Formula; Space group; System; Theory; Density of states within about 0.4 eV of the Fermi level [states/eV per atom]
PbGe7; P3m1; -; PBE; 0.144
In2Bi; No. 194; neutral V_Bi, 36 atoms/cell; r2SCAN+D4; 0.447